DFT results

tetragonal TiHfGa6 [P4/mmm, No. 123], at the lattice parameters of ScHfGa6 | DFT (r2SCAN) (remark: doubtful) | density of states within about 0.2 eV of the Fermi level 0.520 states/eV per atom
monoclinic Ta2SiGe [P2/m, No. 10] | DFT (r2SCAN) | formation energy -0.14 eV per atom
tetragonal CaFe2Si2 [I4/mmm, No. 139], ε_[100] = +1%, uniaxial | hybrid DFT (HSE06) (remark: doubtful) | energy relative to the unstrained cell 0.624 meV/atom | uniaxial stress, positive in tension 0.980 GPa
trigonal RbLiSnCl6 [P312, No. 149], at 1 GPa | r²SCAN+D3(BJ) | lowest optical phonon at the zone centre (negative if imaginary) 48.55 cm⁻¹ | mean electronic relative permittivity 2.686 | long-wavelength refractive index (mean over directions) 1.639 | birefringence (extraordinary less ordinary index) -0.068
orthorhombic HfTi2Fe [Immm, No. 71] | LAK | density of states within about 0.2 eV of the Fermi level 0.803 states/eV per atom | mean Fermi velocity 2.521 10⁵ m/s
tetragonal CaAg4Zn2 [I4/mmm, No. 139] | DFT-PBEsol | formation energy -0.18 eV per atom
TiAlC2 [P-6m2] | DFT-PBEsol | volume 11.6 Å³ per atom
orthorhombic ZrRhNiCu [Pmmm, No. 47], ε_[001] = +1.5%, uniaxial | DFT (r2SCAN) | longest distance from Rh to its first shell of neighbours 2.803 Å | mean transverse strain -0.457 %
BaCrF6 [R-3m], at 12 GPa | SOGGA11 | net magnetic moment 0.25 μB per atom
2H-Ge, +2.4% biaxial strain in (0001), no Poisson relaxation | PET-OMat-S (machine-learned potential) | energy relative to the unstrained cell 11.53 meV/atom | mean in-plane stress, positive in tension 3.084 GPa
MoPd3 [R-3m] | DFT-PBEsol | volume 14.7 Å³ per atom
cubic Ba2RhNbO6 [Fm-3m, No. 225] | WC | computed band gap 0.89 eV
orthorhombic Na2AgCl3 [Immm, No. 71] | DFT-PBEsol | static dielectric constant 8.1
tetragonal CoRuPd2Si2 [P-4m2, No. 115] | BEEF-vdW | net magnetic moment 0.28 μB per atom
tetragonal Ti2Al3 [P4/m, No. 83] | DFT (r2SCAN) | resistivity at 300 K 28.4 μΩ cm
MgS [P63/mmc], on the lattice of MgSe | HSE06+BSE | refractive index at 589 nm with excitons 2.623 [experiment: unstrained MgS (Fm-3m): refractive index 2.268 (at 589 nm, 298 K)]
monoclinic Hf3SnO8 [P2, No. 3] | DFT (r2SCAN) | highest zone-centre vibration of the computed cell 773.8 cm⁻¹ | energy of mixing from SnO2 and HfO2 in the Pbcn structure 9.331 meV/atom
tetragonal TlAs [P4/nmm, No. 129] | vdW-DF-cx | mean Fermi velocity 6.347 10⁵ m/s
trigonal Ti2MoVN4 [P3m1, No. 156], at the lattice parameters of Cr2MoVN4 | hybrid DFT (HSE06) | computed band gap 0.00 eV
delafossite PdCoO2 [R-3m], +1.2% shear strain between [11-20] and [1-100] | v2-sregTM | density of states within about 0.2 eV of the Fermi level 0.142 states/eV per atom
tetragonal CoNi2Cu [P4/mmm, No. 123], at the lattice parameters of CoPt2Cu | DFT-PBEsol | density of states within about 0.2 eV of the Fermi level 1.046 states/eV per atom | mean Fermi velocity 2.837 10⁵ m/s | spin polarisation near the Fermi level -64.99 % | largest spin moment on one atom 1.921 μB
alpha-B [R-3m, No. 166] | r²SCAN0 | computed band gap 2.78 eV [experiment: B (β-B, R-3m): band gap 1.5 eV]
VNbCN [R-3m] | vdW-DF-cx | density of states within about 0.2 eV of the Fermi level 0.449 states/eV per atom
trigonal SrMg2N2 [P-3m1, No. 164] | DFT (r2SCAN) | volume 14.3 Å³ per atom